Within DFT (r2SCAN), La₂AgZn₅ (Cmcm, #63) is found to have a states at the Fermi level of 0.70 per eV per atom.
CeCoGe2 (Cmcm) was studied in DFT (r2SCAN), where its states at the Fermi level equals 0.83 per eV per atom.